1. Si-I, Cr_{i} center, charge +1, spin 5/2, about Td symmetry, nucleus: Si with 4 Si at 2.35 to 2.36 Å, 4.53 Å from the atom with the most spin, mean of 12 alike: PBEsol on HSE06 geometries (remark: the isotropic part lacks core polarization) isotropic hyperfine interaction with the ²⁹Si nucleus -3.14 MHz, ²⁹Si dipolar hyperfine coupling T (A∥ = a_iso + 2T) -0.17 MHz